First-principles data

r2SCAN meta-GGA run on KCrS2 (space group R-3m), spins alternating (10-11) planes finished: net magnetization = 0.00 μB per atom